interstitial O atom beneath the W(110) surface, O coverage 10.5 atoms/nm² (6 per cell), most weakly bound atom at its most stable site 2.15–4.3 Å below the surface, the rest staying adsorbed | r2SCAN+rVV10 on rescaled rev-vdW-DF2 geometries (remark: the same calculation in rev-vdW-DF2 missed its lab check on pure metals) | energy relative to O on the surface 4.84 eV